Computed values

Compound & Symmetry & Method & Result \\
\hline
O$_{6}$PbTi$_{2}$ & C2/m & r2SCAN, without spin-orbit coupling, averaged at 300 K, over all directions & mean hole mass 1.83 mₑ \\
Cu$_{3}$Se$_{2}$TaTe$_{2}$ & Cmm2 & a calculation of effective masses (r2SCAN on HSE06's structure, without spin-orbit coupling) & mean hole mass 0.59 mₑ; hole mass in the lightest direction 0.45 mₑ; hole mass in the heaviest direction 0.88 mₑ; density-of-states mass of the holes 0.59 mₑ; holes' distance to the next band at their edge 0.08 eV; holes' least distance to the next band, among the states near their edge 0.00 eV \\